With r2SCAN+rVV10, we obtain for the reaction PH3(g) → PH2* + H* (dissociative adsorption; PH2 goes to the Ga atom and H to the Sb atom) at two bonded surface atoms (bare Ga and bare Sb) on clean GaSb(110) surface (1.58 nm² cell) a P-Ga distance at the transition state (a bond that the reaction forms) of 2.47 Å, a H-Sb distance at the transition state (a bond that the reaction forms) of 2.07 Å, a P-H distance at the transition state (a bond that the reaction breaks) of 1.99 Å and a lower bound on the transition state's imaginary frequency of 682 cm-1.